Computed values

Compound & Symmetry & System & Functional & Remark & Workfunction [eV] \\
\hline
Zn3Al & P4/mmm & (110) surface, 7.8 Å film & LDA & doubtful & 4.70 \\
hexagonal La$_2$AgSi$_3$ & P$\bar{6}$m2 & (11$\bar{2}$0) slab, 6.3 Å thick & r²SCAN+SOC & - & 3.75 \\
tetragonal ordered Zr$_{0.75}$Ti$_{0.25}$Rh & P4/mmm & (110) slab, 4.4 Å thick & PBEsol & - & 3.87 \\
tetragonal MgInAl & P4/nmm & (100) slab, 10.8 Å thick & r²SCAN & - & 3.92 \\
monoclinic Pt$_3$SSe$_2$Te$_3$ & Cm & ultrathin sheet, 2 ML & rVV10 & doubtful & 5.52 \\
monoclinic CuIn$_3$ & P2$_1$/m & (110) slab, 3.5 Å thick & LDA & - & 4.22 \\
tetragonal Pd$_4$Bi$_3$ & I4/mmm & (101) slab, 3.5 Å thick & r²SCAN & doubtful & 4.51 \\
Nb3VTe8 & - & sheet & BEEF-vdW & not the ground state; doubtful & 4.89 \\
ordered HfS$_{0.5}$Se$_{1.5}$ & - & V$_{Se}^{×}$ (site 2 of 3) in a sheet, 36-atom host supercell & PBEsol & - & 4.83 \\
trigonal VMoP$_2$ & P$\bar{3}$m1 & (10$\bar{1}$0) slab, 10.9 Å thick & PBEsol & - & 4.83 \\
wolframite-type iron(II) molybdate & - & (110) surface plane, 10.7 Å film & r²SCAN & doubtful & 5.54 \\
tetragonal BaCaZn & I4mm & (110) slab, 13.6 Å thick & PBEsol & - & 2.68 \\
RhSb3S8 & R-3m & sheet, 2 layers & LDA & - & 5.41 \\
InSn2Se4 & I-42d & (110) surface, 10.4 Å film & PBEsol & - & 5.15 \\
rhombohedral MgSnP & R$\bar{3}$m & (10$\bar{1}$1) slab, 7.6 Å thick & MGGAC & - & 4.51 \\
tetragonal Zr$_2$ZnIn & I4/mmm & (100) slab, 8.7 Å thick & LDA & - & 4.07 \\
BaSr$_2$Ga$_2$Si$_2$ & - & (010)-oriented slab, thickness: approx. 12 Å, indexing: ordered cell, substitution: La for outermost Ba & PBEsol & - & 3.51 \\
Mg2Sc3Cu & P4/mmm & (110) surface, 4.6 Å film & HSE06 & - & 3.24 \\
tetragonal RhCoP & P4/nmm & (100) slab, 19.2 Å thick & HSE06 & - & 4.99 \\
Hf$_2$TaSe$_6$ & - & ultrathin sheet & PBEsol & - & 4.91 \\
UHg2 & P6/mmm & (10-10) surface, 13.2 Å film & r²SCAN & - & 4.36 \\
tetragonal HfNi$_2$B$_2$ & I4/mmm & (100) slab, 6.8 Å thick & HSEsol & - & 4.36 \\
D019 WIr$_3$ & P6$_3$/mmc & (10$\bar{1}$0) slab, 14.3 Å thick & PBEsol & - & 5.13 \\
tetragonal Ta$_5$Nb$_4$Ru & P4/mmm & (101) slab, 9.5 Å thick & r²SCAN & - & 3.52 \\